{"formula": "W3MoC4", "sg": "Imm2", "case": "(001) surface", "xc": "RPBE", "N adsorption energy (RPBE) [eV]": -0.73}
{"formula": "BaNa2RbH5", "sg": "P4/mmm, no. 123", "xc": "r²SCAN", "magnetic moment [μ_B/atom]": 0.00}